Q: What does GGA-PBE give for ThIr intermetallic [Pnma]?
A: The theoretical density is 14.87 g/cm³, the formation energy ΔEcp relative to the most competing phases is 23 meV per atom, the E_coh is 7.79 eV/atom and the density of states at the Fermi level is 0.65 per eV per atom.

Task: estimate the r2SCAN meta-GGA result for Rb2FeTe2 (rubidium iron telluride) [Ibam].
Answer: theoretical density 4.15 g/cm³, formation energy ΔEcp relative to the most competing phases 16 meV per atom and E_coh 2.99 eV/atom

Task: estimate the r2SCAN+rVV10 result for Zn2TeS [Pmc21].
Answer: theoretical density 5.14 g/cm³, formation energy ΔEcp relative to the most competing phases 49 meV per atom and E_coh 2.94 eV/atom

Task: estimate the rev-vdW-DF2 result for IBr [Cmcm].
Answer: theoretical density 4.71 g/cm³ and formation energy ΔEcp relative to the most competing phases -20 meV per atom
Experiment gives IBr (orthorhombic, Cmc21) a density of 4.3 g/cm³ (298 K).

Task: estimate the r2SCAN meta-GGA result for Sc3NiCuSi [P21/m] (no spin).
Answer: theoretical density 4.49 g/cm³, E_coh 4.76 eV/atom and density of states at the Fermi level 0.57 per eV per atom

Task: estimate the r2SCAN+rVV10 result for LiFe2VS4 (lithium iron vanadium sulfide) [Fmm2].
Answer: theoretical density 3.13 g/cm³ and E_coh 4.49 eV/atom

Q: What does r2SCAN+U+rVV10 give for Ba3Cr2O8 (barium chromium oxide) [C2]?
A: The theoretical density is 5.33 g/cm³ and the formation energy ΔEcp relative to the most competing phases is -58 meV per atom.
Measurements on Ba3Cr2O8 (hexagonal, R-3m) find a density of 5.25 g/cm³ (298 K).

Q: What does r2SCAN meta-GGA give for NaTcO5P [Pnma]?
A: The theoretical density is 4.08 g/cm³, the formation energy ΔEcp relative to the most competing phases is 44 meV per atom and the E_coh is 5.22 eV/atom.

Q: What does r2SCAN meta-GGA give for As [R-3m]?
A: The theoretical density is 4.37 g/cm³, the formation energy ΔEcp relative to the most competing phases is -3 meV per atom and the E_coh is 2.87 eV/atom.
Measurements on As (metallic, trigonal, R-3m) find a density of 5.727 g/cm³.

Task: estimate the r2SCAN+U result for MoWBaKO6 [F-43m].
Answer: theoretical density 6.94 g/cm³ and formation energy ΔEcp relative to the most competing phases -40 meV per atom

Q: What does r2SCAN meta-GGA give for ZrLu2O3F4 [Aem2]?
A: The theoretical density is 8.18 g/cm³, the formation energy ΔEcp relative to the most competing phases is 22 meV per atom and the E_coh is 6.75 eV/atom.

Task: estimate the r2SCAN meta-GGA result for AlB2-type Ga2Ba.
Answer: theoretical density 5.31 g/cm³, formation energy ΔEcp relative to the most competing phases -53 meV per atom, E_coh 3.15 eV/atom and density of states at the Fermi level 0.61 per eV per atom

Task: estimate the GGA-PBE result for AlVO3 (aluminum vanadium oxide) [R3c].
Answer: theoretical density 4.40 g/cm³, formation energy ΔEcp relative to the most competing phases 95 meV per atom, E_coh 6.17 eV/atom and density of states at the Fermi level 0.51 per eV per atom

Q: What does r2SCAN meta-GGA give for Sc5Hf2C2N5 [R-3m] (no spin)?
A: The theoretical density is 6.80 g/cm³, the E_coh is 6.94 eV/atom and the density of states at the Fermi level is 0.07 per eV per atom.

Task: estimate the r2SCAN+D4 result for CNCl [Pmmn].
Answer: theoretical density 1.72 g/cm³ and formation energy ΔEcp relative to the most competing phases 455 meV per atom

Task: estimate the r2SCAN meta-GGA result for KHg3 [Pm-3n].
Answer: theoretical density 8.91 g/cm³, formation energy ΔEcp relative to the most competing phases 79 meV per atom, E_coh 0.74 eV/atom and density of states at the Fermi level 0.59 per eV per atom

Task: estimate the r2SCAN+U result for V3O4 (vanadium oxide) [Cmmm].
Answer: theoretical density 4.88 g/cm³, formation energy ΔEcp relative to the most competing phases 81 meV per atom and density of states at the Fermi level 0.21 per eV per atom

Q: What does GGA-PBE give for K2Sn2O3 [I213]?
A: The theoretical density is 3.91 g/cm³ and the E_coh is 3.93 eV/atom.
In the lab, K2Sn2O3 (rhombohedral, R-3m) shows a density of 3.98 g/cm³.

Task: estimate the r2SCAN meta-GGA result for MgCo2Sn intermetallic [I4/mmm].
Answer: theoretical density 7.56 g/cm³, E_coh 3.57 eV/atom and density of states at the Fermi level 0.237 per eV per atom

Task: estimate the r2SCAN+rVV10 result for Cs2TlBiF6 [Fm-3m].
Answer: theoretical density 5.76 g/cm³ and E_coh 3.81 eV/atom

Task: estimate the r2SCAN meta-GGA result for RaWO4 (radium tungsten oxide) [I41/a].
Answer: theoretical density 7.29 g/cm³, formation energy ΔEcp relative to the most competing phases -83 meV per atom and E_coh 6.29 eV/atom

Q: What does r2SCAN+rVV10 give for CuSe2Cl [P21]?
A: The theoretical density is 4.37 g/cm³ and the E_coh is 3.07 eV/atom.

Q: What does r2SCAN meta-GGA give for MgFe2As2 (magnesium iron arsenide) [P2/c]?
A: The theoretical density is 5.34 g/cm³, the formation energy ΔEcp relative to the most competing phases is 78 meV per atom, the E_coh is 3.60 eV/atom and the density of states at the Fermi level is 0.29 per eV per atom.

Task: estimate the r2SCAN meta-GGA result for CaGeO3 perovskite [Pnma].
Answer: theoretical density 5.15 g/cm³, formation energy ΔEcp relative to the most competing phases 65 meV per atom and E_coh 5.37 eV/atom
When CaGeO3 (Pnma) is measured, the density is 5.17 g/cm³ (perovskite).

Task: estimate the r2SCAN+rVV10 result for ScHoO2Br2 [Pmma].
Answer: theoretical density 5.86 g/cm³

Task: estimate the r2SCAN meta-GGA result for CoMnO5P [C2/c].
Answer: theoretical density 4.25 g/cm³, formation energy ΔEcp relative to the most competing phases 2 meV per atom and E_coh 5.24 eV/atom

Task: estimate the r2SCAN meta-GGA result for CaCO3 [R32].
Answer: theoretical density 2.67 g/cm³, formation energy ΔEcp relative to the most competing phases 23 meV per atom and E_coh 6.05 eV/atom
As measured, CaCO3 (R-3c) has a density of 2.7 g/cm³ (298 K) and a cohesive energy of 2849.3 kJ/mol (298 K, enthalpy of atomisation at 298.15 K).

Task: estimate the GGA-PBE result for β-Cr2N (no spin).
Answer: theoretical density 6.77 g/cm³, E_coh 4.89 eV/atom and density of states at the Fermi level 1.05 per eV per atom
In the lab, Cr2N (hexagonal, P-31m) shows a density of 6.51 g/cm³ (theoretical) and a cohesive energy of 4.78 eV per atom (atomization enthalpy at 298 K, thermochemical cycle).

Q: What does r2SCAN meta-GGA give for Rb2PtAu2 intermetallic [Immm]?
A: The theoretical density is 9.11 g/cm³, the E_coh is 3.04 eV/atom and the density of states at the Fermi level is 0.26 per eV per atom.

Q: What does GGA-PBE give for Ce3Ga2 intermetallic [P42/mnm]?
A: The theoretical density is 7.35 g/cm³, the formation energy ΔEcp relative to the most competing phases is 47 meV per atom, the E_coh is 4.04 eV/atom and the density of states at the Fermi level is 2.75 per eV per atom.

Task: estimate the r2SCAN meta-GGA result for Y2Pt3Be2 [Pbam].
Answer: theoretical density 11.15 g/cm³, formation energy ΔEcp relative to the most competing phases 61 meV per atom, E_coh 5.72 eV/atom and density of states at the Fermi level 0.64 per eV per atom

Q: What does GGA-PBE give for Mn4O3S [I222]?
A: The theoretical density is 4.42 g/cm³, the formation energy ΔEcp relative to the most competing phases is 24 meV per atom and the E_coh is 4.69 eV/atom.